| crystal | case | functional | remark | Burstein–Moss shift ΔEBM (undoped host, rigid bands, same electron concentration) [eV] | Drude effective mass of the dopant-free host with as many conduction electrons, modelled with rigid bands [m₀] | bare plasma frequency ωp of the pristine host under rigid-band n-type doping to the same carrier density [eV] |
|---|---|---|---|---|---|---|
| InGaZnO4 (R3m) with Al on 25% of the Zn sites (3.1×10²¹ cm⁻³) | crystal with Ga and Zn in separate layers, periodic array of neutral dopants, at the undoped r2SCAN lattice, no spin-orbit coupling | TASK on r2SCAN geometries | the same calculation in HSE06 missed its lab check | 1.906 | 0.655 | 2.54 |
| scandium-doped R3m InGaZnO4 with a dopant concentration of 3.1×10²¹ cm⁻³ (25% of the zinc sites) | ordered uncharged dopants in a crystal with separate gallium and zinc layers, r2SCAN-optimized lattice of the undoped material, spin-orbit effects ignored | HSE06 on r2SCAN geometries | this method missed its lab check | 2.012 | 0.637 | 2.58 |